Crystal & Case & Method & Remark & Result \\
\hline
clean Mo(110) & ordered monolayer of the amine C6H7N (R-NH2 → RNH2*, R = phenyl) & optB88-vdW on rev-vdW-DF2 geometries & not checked against measurements; a small difference, which magnifies errors & ΔE_rxn per additional molecule for a coverage change from 4.09 to 4.77 nm⁻² (exothermic if negative) -0.5 eV \\
clean (10-10) surface of wurtzite ZnO & surface Zn atom (bonded to 3 O, and to C of the adsorbate; 0.2 Å above the adsorbate-free surface's top heavy atom) beside the adsorbed product of the step AlMe3 → AlMe2* + Me*, coverage 0.75 per nm² & HSE06 ΔSCF on r²SCAN+rVV10 geometries & its lab check passed, but had no case like this; its calibration, in a metal, may not carry over; the product may have lower forms & EB(Zn 2p3/2) (adsorbate-free surface E_vac = 0, calibrated to one experimental line) 1025.96 eV \\
AlBr(N(CH3)2)2 adsorbed on the Al-terminated (110) surface of D0₂₃ ZrAl3 & - & RPBE//rev-vdW-DF2 & the same calculation in rev-vdW-DF2 missed its lab check & adsorbate binding energy (negative = attractive) -1.50 eV; formation energy relative to Al(s), HBr(g), CH4(g), NH3(g) and H2(g) 1.69 eV \\
Ni_W–H_ad complex in free-standing monolayer 2H-WSe2 & - & rev-vdW-DF2 & a lower bound, as the guest's own compounds aren't counted; not checked against measurements & formation energy when neutral (W-rich, with Ni from fcc Ni and H from H2 gas) 3.18 eV; formation energy when neutral (Se-rich, with Ni from fcc Ni and H from H2 gas) 1.70 eV \\